Simulation summary

monoclinic Ni5Ir (space group C2/m) was studied in GGA-PBEsol, where its cell volume per atom equals 11.1 Å³ per atom. Within r²SCAN, Hf2MoPd (space group P4/mmm) is found to have an elastic shear modulus of 61 GPa and a Young's modulus of elasticity of 163 GPa. hexagonal Al4SnC4 (space group P6_3mc) was studied in HSE, where its computed minimum vertical gap between the valence and conduction bands equals 2.39 eV and its computed band-gap energy (incl. SOC) equals 1.43 eV. Cu16Cd8TiSn7Te32 (space group I-42m) was studied in r²SCAN, where its total magnetic moment per atom equals 0.00 Bohr magnetons per atom.